DFT results

chalcopyrite AgAlSe2
functional: MACE-MPA-0+D3(BJ) (machine-learned potential)
elastic stiffness constant C11: 76.26 GPa
elastic stiffness constant C12: 54.86 GPa
elastic stiffness constant C13: 50.65 GPa
elastic stiffness constant C33: 60.50 GPa
elastic stiffness constant C44: -0.42 GPa

tetragonal H1 I1 Sr1 [P4/nmm], Br atom occupying an I lattice site, Br doping level: 25%
functional: HSE06+D3
calculated widest band gap in the vicinity of the Fermi level: 4.496 eV
calculated ε(lowest unoccupied) − ε(highest occupied): 4.496 eV

V2AlC MAX phase [P6_3/mmc]
functional: DFT (LDA)
N(E) within ~0.4 eV of E_F: 0.551 states/eV per atom

ferroelectric LiTaO3, Ga atom occupying a Li lattice site, 1 of 8 replaced
functional: TM
remark: doubtful: it includes the strain energy of another functional's geometry
substitutional energy: 4.58 eV

Zr2InN MAX phase
functional: SCAN+rVV10
N(E) within ~0.4 eV of E_F: 0.389 states/eV per atom

rhombohedral Ca1 Rh1 Sb2 [R3m]
functional: DFT (r2SCAN)
calculated electronic band gap: 0.00 eV

orthorhombic Mo1 Pt4 W3 [Fmm2]
functional: DFT-PBEsol
E_f: -0.30 eV/atom

rhombohedral Ag1 Cu2 Sc4 Zn1 [R-3m], Pt atom occupying a Cu lattice site, 1 of 8 replaced
functional: MACE-MPA-0 (machine-learned potential)
substitutional energy: -2.16 eV

MoTlOCl4 [C2], sheet, 1 layer
functional: hybrid DFT (HSE06)
largest local spin magnetic moment μ_spin: 0.869 Bohr magnetons

tetragonal Hf2 Ni9 Sn1 [P4/mmm], neutral Ni monovacancy (site 3 of 4), 48-atom cell, chemical potentials of the pure elements
functional: DFT (r2SCAN)
ΔE_f: 1.82 eV

tetragonal Ce1 Ge2 Rh2 [I4/mmm], (100) face, 6.2 Å thick layer
functional: DFT-PBEsol
N(E) within ~0.2 eV of E_F: 2.178 states/eV per atom
spin polarization near the Fermi level: 61.48 %
largest local spin magnetic moment μ_spin: 0.916 Bohr magnetons

L12 ScGa3, Cd atom occupying a Ga lattice site, 1 of 24 replaced
functional: hybrid DFT (HSE06)
substitutional energy: 0.35 eV

orthorhombic Cr1 Mo2 W6 [Immm]
functional: HISS
remark: doubtful: it includes the strain energy of another functional's geometry
mixing energy relative to Mo8Cr and W8Cr in the I4/mmm structure: -10.59 meV atom⁻¹

orthorhombic Mg1 Se2 Te1 Zn2 [Imm2]
functional: r2SCAN+SOC
remark: doubtful: it includes the strain energy of another functional's geometry
E_f: -0.90 eV/atom

NiCu2Si [I-4m2]
functional: hybrid DFT (HSE06)
calculated electronic band gap: 0.00 eV

monoclinic Fe1 Nb2 Ta1 Zr2 [C2/m]
functional: DFT (r2SCAN)
E_f: 0.00 eV/atom

monoclinic Hf5 S6 Se2 Te2 [Cm], vanadium atom occupying a Hf lattice site (next to 4 S, 1 Se and 1 Te), 1 of 10 replaced
functional: vdW-DF2
remark: doubtful: the moment doesn't fit the electron count, so bands are partly filled on this k-mesh
total magnetic moment per cell: 2 Bohr magnetons
largest local spin magnetic moment μ_spin: 1.735 Bohr magnetons

tetragonal Ag1 Au1 Pt1 Zn1 [P4mm], Mn atom occupying a Pt lattice site, 1 of 8 replaced
functional: DFT-PBEsol
substitutional energy: 0.82 eV

tetragonal Co9 Fe2 Mn1 [P4/mmm]
functional: SevenNet-l3i5 (machine-learned potential)
B_0: 220 GPa

monoclinic Mo1 S2 Se2 W1 [P2/m]
functional: r2SCAN+D3(BJ)
electron band mass: 0.66 m₀

tetragonal Co1 Rh2 Ru1 [P4/mmm], neutral Co monovacancy, supercell of 32 atoms
functional: DFT (r2SCAN)
N(E) within ~0.4 eV of E_F: 1.016 states/eV per atom
spin polarization near the Fermi level: -20.22 %
total magnetic moment per cell: 18.23 Bohr magnetons
largest local spin magnetic moment μ_spin: 2.202 Bohr magnetons

La1 O1, slab model of the (110) surface, approx. thickness 10 Å, Lu instead of the outermost La
functional: DFT-PBEsol
calculated electronic band gap: 0.00 eV

tetragonal As1 Cu1 Zr4 [P4/mcc]
functional: MACE-MPA-0 (machine-learned potential)
G_H: 46.33 GPa
E_VRH: 122.7 GPa
elastic stiffness constant C11: 180.7 GPa
elastic stiffness constant C12: 88.54 GPa
elastic stiffness constant C13: 86.21 GPa
elastic stiffness constant C33: 167.0 GPa

trigonal Hg2 S1 Te2 Zn1 [P3m1], Cu atom occupying a Hg lattice site (next to 4 Te), 1 of 8 replaced
functional: DFT-PBEsol
unit-cell edge length a: 4.291 Å
cell parameter along the c axis: 10.60 Å
average nearest-neighbor distance at the 4-coordinate dopant site: 2.523 Å
ΔV/V (per-atom volumes): -3.311 %

Ta2WCN2 [P1]
functional: mBEEF
N(E) within ~0.4 eV of E_F: 0.152 states/eV per atom

orthorhombic Ag1 Au2 Ca2 In3 Y1 [Amm2], (010) face, 6.8 Å thick layer
functional: AM05
N(E) within ~0.2 eV of E_F: 0.722 states/eV per atom

hexagonal Ca3 Ga3 Ge1 Pd2 [P-62m], (10-10) face, 18.8 Å thick layer
functional: DFT (LDA)
workfunction: 2.56 eV

V3C2Si [P63/mmc], neutral V vacancy (6-fold site), 48-atom cell
functional: DFT (LDA)
N(E) within ~0.4 eV of E_F: 0.647 states/eV per atom

monoclinic Pt2 Si2 Zn1 [C2/m], (110) face, 16.5 Å thick layer
functional: DFT-PBEsol
N(E) within ~0.2 eV of E_F: 0.272 states/eV per atom

monoclinic B1 Br1 Cl4 Sc4 [C2/m], neutral Sc monovacancy (next to 1 B and 5 Cl), supercell of 30 atoms
functional: r2SCAN+SOC
N(E) within ~0.4 eV of E_F: 0.294 states/eV per atom

tetragonal Sn1 Ta3 [P4/mmm]
functional: r2SCAN+SOC
N(E) within ~0.4 eV of E_F: 0.653 states/eV per atom

orthorhombic Bi3 Hf4 Sb5 [Fmm2]
functional: PET-MAD-S 1.6 (machine-learned potential)
G_H: 34.15 GPa
E_VRH: 90.64 GPa
ω_max(Γ) of the simulation cell: 190.4 cm⁻¹
mixing energy relative to HfSb2 and HfBi2 in the P4/nmm structure: 3.715 meV atom⁻¹
ν_VRH: 0.327
longitudinal wave velocity of the polycrystalline aggregate: 3.523 km/s